## bare Ir(111), surface Ir atom (bonded to 9 Ir, and to O of the adsorbate; 0.1 Å above the adsorbate-free surface's top heavy atom; one of 2 alike) beside the adsorbed product of the step MoO2Cl2 → MoO2Cl* + Cl*, coverage 0.98 per nm²
r2SCAN+rVV10 results
remark: the product may have lower forms
shortest bond length Ir-Ir: 2.68 Å
longest bond length Ir-Ir: 2.84 Å
bond length Ir-O (to the adsorbate): 2.10 Å

## short-circuited W(110)/Pca2_1-Hf₀.₅Zr₀.₅O₂(001)/W(110) heterostructure, 8 cation planes thick, ordered alloy, bcc W strained to fit the film, abrupt single-domain model, polarization counted from cubic fluorite, with Nb in place of all the outermost cations and 1/2 O added for each outermost cation at its top interface, polarized toward the top interface
TASK on r2SCAN+rVV10 geometries results
remark: not checked against measurements
shift of the top interface's electron barrier from the stoichiometric interface's: -0.40 eV

## Si–O bond-breaking step in the wet etching of SiO₂ (modeled by the Si(OSiH₃)₂(OH)-OSiH₃ cluster) by aqueous HF with HCl, 3 further explicit waters, etchant at 1 mol/L, its parts already together, associative path
LC-ωPBE-D3(BJ)/SMD//B3LYP-D4 results
remark: this method missed its lab check
Gibbs energy barrier at 25 °C (largest rise from the reactants or any minimum reached first): 68.0 kJ/mol
log10 of the Eyring rate per bond in s⁻¹ (25 °C, 1 mol/L of preassociated etchant): 0.9

## reaction Al(N(CH3)2)3* → Al(N(CH3)2)2* + N(CH3)2* on Al-terminated RuAl(100)
r2SCAN+rVV10//rev-vdW-DF2 results
remark: the same calculation in rev-vdW-DF2 missed its lab check
activation barrier from the adsorbed reactant: 0.93 eV
energy of the transition state relative to the gas-phase reactant: -2.19 eV

## electron-attachment-induced cleavage of vapor-phase OsO₂F into neutral OsOF and the atomic oxygen anion
B2GP-PLYP-D3(BJ)//ωB97X-D3(BJ) results
remark: not checked against measurements
thermochemical threshold energy at 0 K: 4.90 eV

## the gas-phase ion-pair formation e⁻ + WH2Cl4 → WHCl4⁺ + H⁻ + e⁻
ωB97M-V//ωB97X-D3(BJ) results
remark: not checked against measurements
thermochemical threshold energy at 0 K: 9.43 eV

## Au [Fm-3m]
r2SCAN + spin-orbit coupling results
remark: not checked against measurements
squared Drude plasma energy: 78.8 eV²

## gas-phase dissociative electron attachment e⁻ + BMe2(NHMe) → BMe2⁻ + NHMe
r2SCAN-D4//ωB97X-D3(BJ) results
remark: not checked against measurements
thermochemical threshold energy at 0 K: 5.36 eV

## bare (0001) face of cobalt, reaction Ru(EtCp)2 → C14H17Ru* + H* (by C-H scission; Ru(EtCp)2 = bis(ethylcyclopentadienyl)ruthenium), 0.84 nm² cell
RPBE//r2SCAN+rVV10 results
remark: r2SCAN+rVV10 missed its lab check on barriers; crowded by its periodic images; the saddle may be that of another motion
transition-state energy (relative to the separated reactants): 2.09 eV

## a-SiO₂ (4.1 OH/nm²), tris(acetylacetonato)ruthenium adsorbed on a full inhibitor layer of (dimethylamino)trimethylsilane (bound by SiMe3(NMe2) + H* → SiC3H9* + C2H7N; 2.8 per nm²), less one molecule per cell,, 1.45 nm² cell
transition-state theory on HSE06-D3(BJ)//r2SCAN+rVV10 results
remark: not checked against measurements; crowded by its periodic images; one patch of a glass that a learned potential made; the slab has a lower form; with estimated vibrations
Arrhenius activation energy of molecular desorption (250 °C): 0.84 eV
log10 of the rate constant of molecular desorption in s⁻¹ (150 °C): 9.3
log10 of the rate constant of molecular desorption in s⁻¹ (250 °C): 11.2
log10 of the rate constant of molecular desorption in s⁻¹ (350 °C): 12.5

## InGaZnO₄ [P2/m], Vac_{In}–W_{In} center, with its cations ordered, in its lowest form at each charge
DD-r2SCAN results
remark: not checked against measurements
relaxation volume (charge +1, Fermi level at the valence band top): 2.1 Å³
relaxation volume (charge +1, Fermi level at the conduction band bottom): 5.8 Å³

## Ru(0001) with one hcp-bound O atom per four top-layer Ru atoms (2×2 periodicity), surface Ru atom (bonded to 9 Ru, and to O of the adsorbate; 1.2 Å below the adsorbate-free surface's top heavy atom) beside intact adsorbed O2, coverage 0.99 per nm²
r2SCAN ΔSCF on r2SCAN+rVV10 geometries results
remark: at best metastable, as a reacted form is lower
core-level Ru 3d5/2 binding energy (from the Fermi level, calibrated to one measured line): 279.79 eV
core-level Ru 3d5/2 binding-energy shift (relative to the substrate's own line): -0.20 eV
initial-state part of the Ru 3d5/2 shift (relative to the substrate's own line): -0.16 eV
final-state (screening) part of the Ru 3d5/2 shift (relative to the substrate's own line): -0.04 eV

## hydroxylated (1̄11) surface of monoclinic HfO₂ with 2.3 terminal and 2.3 bridging OH groups per nm², surface Hf atom (bonded to 7 O; 1.6 Å below the adsorbate-free surface's top heavy atom) beside intact adsorbed CO, coverage 0.76 per nm²
HSE06 ΔSCF on r2SCAN+rVV10 geometries results
remark: its lab check passed, but had no case like this; less sure for a transition metal in a compound
core-level Hf 4f7/2 binding-energy shift (relative to the substrate's own line): 0.34 eV

## Os/Mo interface with (0001)_hcp ∥ (110)_bcc, listed from the bottom up, matched at 15:14 surface cells, strained by up to 0.7%, each crystal's close-packed rows turned from the last one's by 11°
RPBE results
remark: the same calculation in r2SCAN missed its lab check; an idealized interface
work of adhesion (between the lower Os and the upper Mo): 4.48 J/m²

## tetragonal PbTiO3 [P4mm], interstitial N
hybrid DFT (HSE06) results
remark: a lower state may be missing; the host's gap is unsure; this method missed its lab check
transition level above valence band (0/-1): 1.62 eV
transition level below conduction band (0/-1): 1.53 eV
transition level above valence band (-1/-3): 2.47 eV
transition level below conduction band (-1/-3): 0.67 eV

## atomic chlorine adsorbed on the Ge(100)-(2×1) surface with one OH and one H per dimer, all OH groups on the same side of the dimer row, coverage 0.78 per nm²
rev-vdW-DF2//r2SCAN+rVV10 results
remark: not checked against measurements; a self-trapped state could be lower; the gap nearly closes, so it's sensitive to the cell and method
adsorption energy (negative if bound): -2.29 eV
adsorption energy (against half a free Cl2 molecule): -0.87 eV

## amorphous Ga2O3, Ga atom (bonded to 4 O at 1.86 to 1.88 Å), defect-free, quenched sample 2
LAK on r2SCAN geometries results
remark: such values missed their lab check; a learned potential made the glass
quadrupole coupling C_Q of ⁷¹Ga: 5.3 MHz

## GaN (wurtzite), Sc content 33.3% of all cation sites, adjacent basal planes filled in turn by Sc, stress-free, Ga32Sc16N48 cell
DFT-LDA results
remark: the same calculation in r2SCAN+rVV10 missed its lab check
optical permittivity perpendicular to c: 6.26
optical permittivity along c: 6.27

## bare W(110), reaction Mo(cht)(CO)3 → Mo(cht)(CO)2* + CO* (Mo(cht)(CO)3 = tricarbonyl(cycloheptatriene)molybdenum), 1.13 nm² cell, gas at 10 Pa
transition-state theory on r2SCAN+rVV10 results
remark: this method missed its lab check on sticking probabilities; the adsorbed molecule has a nearly broken bond; the product can fall back, so it assumes a further step that takes 1 s; with estimated vibrations
log10 of the net rate per site in s⁻¹, ignoring competing reactions (150 °C): 3.9
log10 of the net rate per site in s⁻¹, ignoring competing reactions (250 °C): 3.2
log10 of the net rate per site in s⁻¹, ignoring competing reactions (350 °C): 2.6
log10 of the net rate per site in s⁻¹, ignoring competing reactions (450 °C): 2.2

## t-phase ZrO₂ (space group P42/nmc) with 6.25 cation% Si, clamped to the polar phase's (111) plane at -3% biaxial strain, in its own lowest orientation, one quasi-random Zr30Si2O64 cell
DFT (r2SCAN) results
remark: not checked against measurements; the tetragonal cell is distorted, and is tetragonal only on average
shortest edge of the pseudocubic cell: 5.060 Å
middle edge of the pseudocubic cell: 5.065 Å
longest edge of the pseudocubic cell: 5.276 Å

## alpha-AlF3 [R-3c], C on F's site
G0W0@r2SCAN + r2SCAN relaxation energies results
remark: an unsure finite-size correction; the host's gap may be too narrow; not converged with the cell's size; not checked against measurements
transition level above valence band (+3/+2): 4.83 eV
transition level above valence band (+2/+1): 5.28 eV

## reaction 2 Al(CH3CH(CH2)CH3)3(g) + NiCp(NO)(g) → NiAl(s) + AlCp(g) + 6 CH3C(CH2)CH3(g) + 3 H2(g) + NO(g)
ωB97M-V with measured sublimation enthalpies and rev-vdW-DF2's formation energy of the solid results
remark: this method missed its lab check
reaction enthalpy at 298 K: 2.86 eV

## H interstitial in amorphous In-Ga-Zn-O (In:Ga:Zn = 4:1:1), mean over sites
DD-PBE0 results
remark: a learned potential made the glass; not checked against measurements; some of its traps are shallow in r2SCAN, and may ionise in a larger cell
energy as a hydroxyl beside two trapped electrons less that as a hydride (charge -1): -0.48 eV

## pyridine adsorbed on bare bixbyite In2O3(111), coverage 0.56 per nm², intact
r2SCAN+rVV10 results
deformation energy of the surface: 0.20 eV
deformation energy of the adsorbate: 0.03 eV
interaction energy of the deformed adsorbate and surface: -1.63 eV
nonlocal dispersion term of the adsorption energy: -0.40 eV

## gas-phase dissociative electron attachment e⁻ + SiMe(NCO) → SiMe⁻ + NCO
PBE0-D3(BJ)//ωB97X-D3(BJ) results
remark: not checked against measurements
thermochemical threshold energy at 0 K: 3.85 eV

## Zr-substituted anatase TiO₂ (1 Zr on Ti sites per 8 formula units), (001) film at 0% biaxial strain, space group P-42m, the ideal anatase cell's axes a ≤ b, single domain at 0 K and fixed strain
DFT-LDA results
remark: the same calculation in r2SCAN+rVV10 missed its lab check
permittivity between fields of ±1 MV/cm (normal to the film): 25.1
polarization induced by 1 MV/cm (normal to the film): 2.13 μC/cm²
energy density stored at 1 MV/cm (normal to the film): 1.06 J/cm³

## Mo(110), with half a layer of O in threefold hollows (2×1), O atom (in CHO2; bonded to C, and to 2 Mo of the surface) of reacted HCOOH (split into CHO2 (on Mo) and H (on O)), coverage 0.89 per nm²
PBEsol ΔSCF on r2SCAN+rVV10 geometries results
remark: not checked against measurements; other products may be lower
core-level O 1s binding-energy shift (relative to O bonded to C in gaseous HCOOH, after adding the adsorbate-free surface's work function): -1.62 eV

## Y-doped rutile TiO₂ with 1 Y replacing Ti and 1 interstitial H per 16 formula units, lowest arrangement found, stress-free, space group P1
DD-PBE0 on r2SCAN+rVV10 geometries results
remark: not checked against measurements; the rutile cell can't hold a distortion that may lower it
computed band gap: 3.18 eV

## unsupported 4-cation-layer slab model of the rutile (P42/mnm) GeO₂ (101) surface, bare
r2SCAN on r2SCAN+rVV10 geometries results
remark: not checked against measurements
surface energy (mean of both faces): 1.79 J/m2
energy relative to the bulk rutile (P42/mnm) phase: 645.8 meV per cation
magnitude of the difference between its faces' vacuum levels: 0.00 eV

## bare α-MoO3(010), ligand transfer O* + Hacac → O-H* + acac*, which hands acac to a top Mo atom (originally bonded to 6 O), 1.29 nm² cell
r2SCAN+rVV10 results
remark: the slab may be too thin
O-Mo distance at the transition state (a bond that the reaction forms): 2.02 Å
H-O distance at the transition state (a bond that the reaction forms): 1.06 Å
H-O distance at the transition state (a bond that the reaction breaks): 1.45 Å
lower bound on the transition state's imaginary frequency: 207 cm-1

## rock salt AlN with Yb on 25% of the cation sites, stress-free, one quasi-random Al36Yb12N48 cell
r2SCAN+rVV10 results
remark: this method missed its lab check
energy relative to the wurtzite phase: 306.1 meV per formula unit

## Cu [Fm3̄m], Zr_Cu at the unstable stacking fault along the 1/2[11̄0] slip path on (110)
DFT (r2SCAN) results
remark: not checked against measurements; the reference site may not be converged
segregation energy (on the site nearest the fault plane, negative if bound): -0.351 eV